DFT results

* Sc₂SnF₈ (Cmcm): r2SCAN+rVV10 ρ 3.98 g/cm^3, energy relative to the most stable decomposition products 29 meV/atom, cohesive energy (E_coh) 5.48 eV/atom